Simulation summary

intermediate 2 of the GeF3-OGe(OH)3 + HF2⁻ reaction in water (Ge–O scission, cluster model of GeO2), 3 further explicit waters, etchant at 1 mol/L, associative path; at this point: adduct by ωB97M-V/SMD//B3LYP-D4 => Wiberg bond index (WBI) for the Ge-O bond to the departing group 0.58, IAO partial charge of the central Ge 1.84 e, IAO charge on the leaving O -0.93 e
second activated complex formed as HF acts with H3O⁺ to break the Ge–O bond of Ge(OH)3-OGeH3 (a cluster mimicking GeO2) in aqueous solution, 3 further explicit waters, etchant at 1 mol/L, its parts already together, associative path; at this point: 2 H transfers by ωB97M-V/SMD//B3LYP-D4 => Wiberg bond index (WBI) for the Ge-O bond to the departing group 0.60, IAO partial charge of the central Ge 1.77 e, IAO charge on the leaving O -0.82 e
second transition state in the aqueous cleavage of the Ge-O bond of Ge(OH)3-OGeH3 (a cluster model of GeO2) by acid hydrolysis with H3O⁺, 3 further explicit waters, etchant at 1 mol/L, associative path; at this point: Ge-O breaks and 2 H transfers by ωB97M-V/SMD//B3LYP-D4 => Wiberg bond index (WBI) for the Ge-O bond to the departing group 0.35, IAO partial charge of the central Ge 1.75 e, IAO charge on the leaving O -0.77 e
third transition state in the aqueous cleavage of the Ge-O bond of Ge(OH)3-OH by H2O2 (keeping its O-O bond), 3 further explicit waters, etchant at 1 mol/L, associative path; at this point: Ge-O breaks by ωB97M-V/SMD//B3LYP-D4 => Wiberg bond index (WBI) for the Ge-O bond to the departing group 0.09, IAO partial charge of the central Ge 1.76 e, IAO charge on the leaving O -0.78 e
Ge(OH)2F-OGe(OH)3 cluster model of GeO2 at the second transition state of Ge–O bond hydrolysis by liquid water, 3 further explicit waters, in pure water, associative path; at this point: H transfer by ωB97M-V/SMD//B3LYP-D4 => Wiberg bond index (WBI) for the Ge-O bond to the departing group 0.69, IAO partial charge of the central Ge 1.77 e, IAO charge on the leaving O -0.94 e
first transition state in the aqueous cleavage of the Ge-O bond of Ge(OH)3-OSi(OH)3 (a cluster model of SiGe's oxide) by HF2⁻, 3 further explicit waters, etchant at 1 mol/L, associative path; at this point: Ge-F forms by ωB97M-V/SMD//B3LYP-D4 => Wiberg bond index (WBI) for the Ge-O bond to the departing group 0.73, IAO partial charge of the central Ge 1.77 e, IAO charge on the leaving O -0.98 e, forming-bond Ge–F Wiberg index 0.15
first transition state in the aqueous cleavage of the Ge-O bond of GeCl3-OGeH3 (a cluster model of GeO2) by H2O2 (keeping its O-O bond), 3 further explicit waters, etchant at 1 mol/L, associative path; at this point: Ge-O forms by ωB97M-V/SMD//B3LYP-D4 => Wiberg bond index (WBI) for the Ge-O bond to the departing group 0.80, IAO partial charge of the central Ge 1.24 e, IAO charge on the leaving O -0.89 e, forming-bond Ge–O Wiberg index 0.16
the third transition state in the aqueous cleavage of the Ge-O bond of Ge(OH)3-OSiH3 (a cluster model of SiGe's oxide) by HF, 3 further explicit waters, etchant at 1 mol/L, associative path; at this point: Ge-O breaks by ωB97M-V/SMD//B3LYP-D4 => Wiberg bond index (WBI) for the Ge-O bond to the departing group 0.07, IAO partial charge of the central Ge 1.83 e, IAO charge on the leaving O -0.90 e